Computed values

| formula | space group | case | functional | remark | result |
|---|---|---|---|---|---|
| monoclinic Ga2O3 | - | Sn_{Ga}-V_{Ga} complex, charge -1, spin 1/2, on the Ga site with 4 O at a mean 1.84 Å and the Ga site with 4 O at a mean 1.84 Å, about Cs symmetry, nucleus: O with 2 Ga at 1.98 to 1.99 Å, with the most spin | r²SCAN on HSE06 geometries | this charge is never the stable one; in a test radical the isotropic part was over 25% off the all-electron value | Fermi contact hyperfine coupling a_iso of ¹⁷O -102 MHz; electron–nuclear dipolar coupling constant T for ¹⁷O (A∥ = A_iso + 2T) -131 MHz |
| hydroxylated ZnO (wurtzite) (0001), 5.6 bridging OH/nm^2 | - | reaction O-H* + Ga(NMe2)3 → O-Ga(NMe2)2* + HNMe2 (first ligand exchange), periodic surface cell, 1.08 nm² | HSE06-D3(BJ)//r²SCAN+rVV10 | not checked against measurements; a more strongly bound state lies off this path; the polar slab has an unscreened field | adsorption energy before reaction (negative if bound) -2.71 eV |
| bare zinc-blende ZnS(110) | - | surface Zn atom (bonded to 3 S, and to O of the adsorbate; 2.0 Å below the adsorbate-free surface's top heavy atom) beside reacted O3 (split into 3 × O (on S and Zn)), coverage 0.82 × 10¹⁴ cm⁻² | HSE06 ΔSCF on r²SCAN+rVV10 geometries | its lab check passed, but had no case like this; its calibration, in a metal, may not carry over; other products may be lower | binding energy Eb of the zinc 2p3/2 level with respect to the vacuum level of the surface without adsorbates (calibrated to one measured line) 1027.47 eV |
| near-interface N dangling bond with mixed back bonds (two Si, one Ga) for Si3N4 on polar-oriented Al0.25Ga0.75N | - | 1.4 Å into the amorphous Si3N4 from interface 1, the metal face, (0001), of Al0.25Ga0.75N against Si3N4, total charge 0, reaction: N-H + H′2 → N-H′ + HH′ | RPBE | one path at one site in one model; more than one step, with one saddle converged; not checked against measurements | transition state (TS) energy with the non-interacting neutral passivated defect and H2 gas molecule as the reference 2.43 eV |
| an O vacancy near the interface of orthorhombic HfO2(100) on amorphous SiO2 | - | 5.7 Å into the orthorhombic HfO2 from interface 2, at a site bonded to 3 Hf | hybrid DFT (HSE06) | one site in one model; a nearby site is lower; a lower state of another sort isn't counted; this method missed its lab check | (+2/+1) charge transition level above the VBM of orthorhombic HfO2 3.68 eV; ε(+2/+1) below the CBM of orthorhombic HfO2 2.35 eV; defect level (+2/+1) above EV of a-SiO2 4.08 eV; (+2/+1) charge transition level below the CBM of amorphous SiO2 3.39 eV |
| ZB InP | - | As_{In}, net charge: +1, unpaired electrons: 1, free-carrier scattering omitted | HSE06 (partly with r²SCAN force constants) + T-matrix and Boltzmann transport | the same calculation in r2SCAN missed its lab check on dopants that give free carriers; the defect's scattering is probably a little low; leaves out scattering by the defect's spin or reorientation; from a small supercell, whose images affect the defect strongly | defect concentration giving ΔκL/κL,0 = −10% at 300 K 9.7e+17 per cm³; defect concentration giving ΔκL/κL,0 = −50% at 300 K 2e+19 per cm³ |
| h-BN | P63/mmc, hexagonal | C_{B}-C_{N} complex, at the measured lattice, charge -1, spin 1/2, about C2v symmetry, nucleus: B with 2 N at 1.46 to 1.47 Å and 1 C at 1.48 Å, 2.51 Å from the atom with the most spin, mean of 2 alike | r²SCAN on HSE06 geometries | - | ¹¹B nuclear quadrupole coupling eQV_zz/h 3.48 MHz; spin-up minus spin-down electron count in the atom's Voronoi cell 0.068 electrons |
| Al(C2H5)2(Cp)(ads) → Al(C2H5)(Cp)(ads) + C2H5(ads) on RuAl(110) with Al/Ru termination | - | - | rev-vdW-DF2 | this method missed its lab check | apparent activation barrier, referenced to the gas-phase reactant -3.15 eV |
| elementary step cyclo[CH2CHCHCH2CHCHCHCH]* + O* -> cyclo[CH2CHCHCHCHCHCHCH]* + OH* on the Rh(100) surface | - | - | harmonic transition-state theory on rev-vdW-DF2 | this method missed its lab check on barriers | log10 of the site-normalized forward rate constant in s⁻¹ at unit coverages, 200 °C 2.0; log10 of the site-normalized forward rate constant in s⁻¹ at unit coverages, 300 °C 3.8; log10 of the site-normalized forward rate constant in s⁻¹ at unit coverages, 400 °C 5.1; log10 kb (s⁻¹ per site, unit coverages) at 300 °C -0.3 |
| C(100)-(2×1) diamond surface bearing two H per surface dimer, one on each atom | - | etch step (*C)2(*CH)CH + HF(g) + HF(g) → (*C)2(*CH)CF + HF(g) + H2(g) (HF replacing H, with a second HF as the proton's relay), supercell cross-section 1.01 nm² | transition-state theory on r²SCAN+rVV10 | this method missed its lab check on barriers; the saddle may be that of another motion | base-10 logarithm of the first-order rate constant in s⁻¹ for reaction of the adsorbed reactant at 25 °C -36.6; base-10 logarithm of the first-order rate constant in s⁻¹ for reaction of the adsorbed reactant at 250 °C -15.3; base-10 logarithm of the first-order rate constant in s⁻¹ for reaction of the adsorbed reactant at 600 °C -3.9 |
| diffusion of the interstitial H along the coincidence interface of NiAl(110) with Ta-terminated WC-type TaN(0001) | - | matched at 13:20 surface cells, rotated by 16.1°, TaN strained by 1.5% and -0.6% | RPBE | the same calculation in r2SCAN missed its lab check; an idealized interface | migration energy along [001] 0.58 eV; migration energy along [1-10] 0.58 eV; minimum migration barrier over directions, relative to the bulk value 0.09 eV; migration barrier in the easiest direction minus the bulk's, plus the segregation energy -0.74 eV |
| single Pd adatom at a densely packed step edge of Ta(110) | - | - | transition-state theory on r²SCAN+rVV10 with PBEsol's prefactor | this method missed its lab check on barriers; the program warned about an electronic state; the slab's magnetism may be an artefact; the prefactor is assumed, and may be tenfold off | exchange rate per path for step descent at 25 °C 1.8e-07 s⁻¹; exchange rate per path for step descent at 100 °C 0.0011 s⁻¹; exchange rate per path for step descent at 250 °C 24 s⁻¹; exchange rate per path for step descent at 400 °C 6200 s⁻¹ |
| amorphous In-Zn oxide (In:Zn = 5:1) | - | O atom (bonded to 3 In; to 4 In without the defect; 3.12 Å from the defect) at interstitial H (charge +1; as a hydroxyl; nearest metals In at 2.6 Å, In at 2.8 Å, In at 2.9 Å, In at 2.9 Å and In at 3.1 Å) | HSE06 on r²SCAN geometries | such values missed their lab check; a learned potential made the glass | electric quadrupole coupling constant C_Q of the O-17 nucleus -2.48 MHz |
| 3C-SiC | F-43m, cubic | C_{Si}-N_{C} complex, 3C polytype, charge 0, spin 1/2, about C3v symmetry, nucleus: N with 3 Si at 1.77 Å, part of the defect, 2.72 Å from the atom with the most spin | r²SCAN on HSE06 geometries | - | CQ(¹⁴N) -2.46 MHz; spin-up minus spin-down electron count in the atom's Voronoi cell 0.015 electrons |
| CoF2(110) slab | - | reaction Co(hfac)* + F* → Co vacancy + CoF(hfac)(g) at a top Co atom (originally bonded to 5 F), 1.25 nm^2 surface supercell | r²SCAN+rVV10 | not checked against measurements | desorption energy of the volatile etch product 4.53 eV |
| reaction of adsorbed Al(C2H5)3 with adsorbed CuI to form adsorbed Al(C2H5)3I and an adsorbed copper atom on Al/Cu-terminated θ-CuAl2(101) | - | - | rev-vdW-DF2 | this method puts whole depositions too far uphill | reaction energy for separately adsorbed reactants and products 0.31 eV |